Calculated properties

La2In3Bi3 (Pmmm) by r²SCAN+rVV10 => bulk modulus B 55 GPa